DFT results

## Si on Ti's site in a stack of monoclinic HfO2(010) between TiN(001) electrodes with 7.5 more O per nm², in the electrode's outer plane at interface 1, at a site bonded to 5 N + 1 O, 9.4×10¹³ per cm²
r²SCAN results
remark: one site in one model
length of the Si atom's shortest bond, to O: 1.660 Å
Bader charge of the Si atom: 3.16 e